First-principles data

* amorphous MoO3 (a proxy for native Mo oxide) versus amorphous SiO2 at OH coverages of 4.1 and 4.1 nm⁻² respectively, initial uptake of dichlorobis(cyclopentadienyl)hafnium with no inhibitor, precursor pressure of 10 Pa: transition-state theory on HSE06-D3(BJ)//r2SCAN+rVV10 (no better than guessing on published processes) (remark: r2SCAN+rVV10 missed its lab check on sticking probabilities; first steps on ideal surfaces, not a film's selectivity; one patch of a glass that a learned potential made; the reference surface relaxed to a lower form; the slab has a lower form; this approach missed its lab check on selectivity; uptake on SiO2 may be too low; uptake on oxidised Mo is rough) log₁₀(r(oxidised Mo)/r(SiO2)), T = 250 °C 2.8, log₁₀(r(oxidised Mo)/r(SiO2)), T = 350 °C 3.1